crystal, symmetry, system, theory, result
Sn5Ru3Sc2, I-43m, Ru-99 Moessbauer spectrometry, r2SCAN, Ru IS vs. Ru metal -0.48 mm/s; Ru quadrupole interaction eQV_zz 0.63 mm/s; electric field gradient Vzz at Ru 8.16 ×10²¹ V/m²; Ru quadrupolar asymmetry parameter ηQ 0.02
Hf3Ru4P4, Immm, 99Ru Mössbauer spectrum, r2SCAN, Ru IS vs. Ru metal -0.42 mm/s; Ru quadrupole interaction eQV_zz 0.07 mm/s; electric field gradient Vzz at Ru 0.87 ×10²¹ V/m²; Ru quadrupolar asymmetry parameter ηQ 0.66
Ga3RuTi2, P6_3/mmc, Ru-99 Moessbauer spectrometry, r2SCAN, Ru IS vs. Ru metal -0.25 mm/s; Ru quadrupole interaction eQV_zz 0.25 mm/s; electric field gradient Vzz at Ru 3.18 ×10²¹ V/m²; Ru quadrupolar asymmetry parameter ηQ 0.20
Pd3RuAs2, Ibam, Ru-99 Moessbauer spectrometry, r2SCAN, Ru IS vs. Ru metal -0.51 mm/s; Ru quadrupole interaction eQV_zz -0.20 mm/s; electric field gradient Vzz at Ru -2.57 ×10²¹ V/m²; Ru quadrupolar asymmetry parameter ηQ 0.16
TaRuPt2, P4/mmm, 99Ru Mössbauer spectrum, r2SCAN, Ru IS vs. Ru metal -0.29 mm/s; Ru quadrupole interaction eQV_zz -0.21 mm/s; electric field gradient Vzz at Ru -2.74 ×10²¹ V/m²; Ru quadrupolar asymmetry parameter ηQ 0.00
RuMnCr2, Pmmm, Ru-99 Moessbauer spectrometry, r2SCAN, Ru IS vs. Ru metal -0.05 mm/s; Ru quadrupole interaction eQV_zz -0.14 mm/s; electric field gradient Vzz at Ru -1.80 ×10²¹ V/m²; Ru quadrupolar asymmetry parameter ηQ 0.72
RuVAs, P-62m, Ru-99 Moessbauer spectrometry, r2SCAN, Ru IS vs. Ru metal -0.43 mm/s
RuSr3O6, P2_1/c, Ru-99 Moessbauer spectrometry, r2SCAN, Ru IS vs. Ru metal 0.32 mm/s; Ru quadrupole interaction eQV_zz -0.76 mm/s; electric field gradient Vzz at Ru -9.79 ×10²¹ V/m²; Ru quadrupolar asymmetry parameter ηQ 0.07